DFT results

* Bi1 Cs2 O6 Re1 (Cm): r²SCAN optical permittivity ε_opt 3.01, frequency of the lowest-lying optic mode at the zone centre -52 cm-1, ω_max(Γ) with LO–TO splitting 1012 cm-1
* C2 Cl1 F1 N4 Na6 (P-3m1): HSE06 optical permittivity ε_opt 2.45, frequency of the lowest-lying optic mode at the zone centre -92 cm-1, ω_max(Γ) with LO–TO splitting 2127 cm-1
* sodium aluminum fluoride (Na3AlF6) (R-3): r²SCAN optical permittivity ε_opt 1.78
* aluminium fluoride (AlF3) (P6/mmm): r²SCAN optical permittivity ε_opt 1.78
* yttrium oxysulfate (Y2O2(SO4)) (C2/c): r²SCAN optical permittivity ε_opt 3.51, frequency of the lowest-lying optic mode at the zone centre 94 cm-1, ω_max(Γ) with LO–TO splitting 1240 cm-1
* LaCeTaO6 (P321): r²SCAN optical permittivity ε_opt 5.05, frequency of the lowest-lying optic mode at the zone centre 37 cm-1, ω_max(Γ) with LO–TO splitting 748 cm-1, average polar-mode frequency ⟨ω⟩ 90 cm-1
* Ca1 P2 Se6 Sn1 (P-1): r²SCAN optical permittivity ε_opt 8.03, frequency of the lowest-lying optic mode at the zone centre -27 cm-1, ω_max(Γ) with LO–TO splitting 477 cm-1
* I1 In1 S4 Sb2 (C2/m): r²SCAN optical permittivity ε_opt 10.04
* B1 Ga1 Hg1 Se4 (I-4): r²SCAN optical permittivity ε_opt 8.46
* C1 Hg1 N1 S1 (Pnnm): r²SCAN optical permittivity ε_opt 4.27, frequency of the lowest-lying optic mode at the zone centre -23 cm-1, ω_max(Γ) with LO–TO splitting 2132 cm-1
* Cs1 O6 U1 V1 (P21/c): r²SCAN optical permittivity ε_opt 3.79
* Al1 F6 Lu1 (R-3): r²SCAN optical permittivity ε_opt 2.08
* CsLuInF7 (P4mm): r²SCAN optical permittivity ε_opt 2.08, frequency of the lowest-lying optic mode at the zone centre 17 cm-1, ω_max(Γ) with LO–TO splitting 593 cm-1
* La4O4SeS (P-3m1): r²SCAN optical permittivity ε_opt 5.02, frequency of the lowest-lying optic mode at the zone centre 61 cm-1, ω_max(Γ) with LO–TO splitting 523 cm-1
* La2W3O12 (C2/c): r²SCAN optical permittivity ε_opt 3.73, frequency of the lowest-lying optic mode at the zone centre 37 cm-1, ω_max(Γ) with LO–TO splitting 975 cm-1, average polar-mode frequency ⟨ω⟩ 171 cm-1
* Ge1 Pb1 Se2 (R3m): r²SCAN optical permittivity ε_opt 23.00
* Bi1 Cl4 Li1 (P-1): r²SCAN optical permittivity ε_opt 4.00
* sodium metasilicate (Na2SiO3) (Cmc21): r²SCAN optical permittivity ε_opt 2.33, frequency of the lowest-lying optical mode 141 cm-1, ω_max(Γ) with LO–TO splitting 1107 cm-1, polar coupling factor 1/ε(∞) − 1/ε(0) 0.235
* C6 N6 Os1 Th1 (P312): r²SCAN optical permittivity ε_opt 3.41
* Ba4Ti3O10 (Fmm2): r²SCAN optical permittivity ε_opt 4.99, frequency of the lowest-lying optic mode at the zone centre 64 cm-1, ω_max(Γ) with LO–TO splitting 676 cm-1, average polar-mode frequency ⟨ω⟩ 198 cm-1
* Br4 Cu2 Zn1 (P-42m): r²SCAN optical permittivity ε_opt 4.23, frequency of the lowest-lying optical mode 45 cm-1, ω_max(Γ) with LO–TO splitting 219 cm-1, vibrational frequency of Cu with all other atoms fixed 108 cm-1
* B2 Be2 O7 Th1 (Pnma): r²SCAN optical permittivity ε_opt 3.84, frequency of the lowest-lying optic mode at the zone centre 68 cm-1, ω_max(Γ) with LO–TO splitting 1221 cm-1, average polar-mode frequency ⟨ω⟩ 128 cm-1
* Be1 Br1 N3 (C2/c): r²SCAN optical permittivity ε_opt 2.98
* K1 O1 Rb1 (F-43m): PBEsol optical permittivity ε_opt 3.40, frequency of the lowest-lying optic mode at the zone centre 130 cm-1, ω_max(Γ) with LO–TO splitting 314 cm-1, K vibrational wavenumber (in phase with its own images) 122 cm-1